Formula & Case & Method & Remark & Work function of the uncoated surface [eV] \\
\hline
pristine Al(111) & ordered monolayer of the sulfonic acid C18H38O3S (R-SO3H → RSO3* + ½ H2, R = octadecyl), 4.84 molecules/nm², 1 per cell & rev-vdW-DF2 & not checked against measurements & 4.32 \\
pristine Ir(111) & ordered monolayer of the phosphonic acid C11H26NO3P (R-PO(OH)2 → RPO3H* + ½ H2, R = 11-aminoundecyl), 3.93 molecules/nm², 1 per cell & rev-vdW-DF2 & not checked against measurements & 5.78 \\
bare Cu(100) & ordered monolayer of the phosphonic acid C11H23O3P (R-PO(OH)2 → RPO3H* + ½ H2, R = undec-10-enyl), 5.26 molecules per nm², 2 per cell & optB88-vdW on rev-vdW-DF2 geometries & not checked against measurements; noisy by about 0.05 eV & 4.83 \\
clean RuAl(110) surface & ordered monolayer of the carboxylic acid C12H24O2 (R-COOH → RCOO* + ½ H2, R = undecyl), 3.19 molecules/nm², 2 per cell & optB88-vdW on rev-vdW-DF2 geometries & not checked against measurements; r2SCAN+rVV10's magnetism here may be an artefact; noisy by about 0.05 eV & 4.92 \\
pristine W(110) & ordered monolayer of the carboxylic acid C13H23F3O2 (R-COOH → RCOO* + ½ H2, R = 12,12,12-trifluorododecyl), 4.04 molecules/nm², 2 per cell & r²SCAN+rVV10 on rev-vdW-DF2 geometries & not checked against measurements & 5.02 \\
pristine Mo(110) & ordered monolayer of the phosphonic acid C11H26NO3P (R-PO(OH)2 → RPO3H* + ½ H2, R = 11-aminoundecyl), 4.77 molecules/nm², 1 per cell & optB88-vdW on rev-vdW-DF2 geometries & not checked against measurements; noisy by about 0.05 eV & 4.85 \\